DFT results

FrInS2 (C2/c)
functional: optB86b-vdW
calculated lowest direct bandgap: 2.232 eV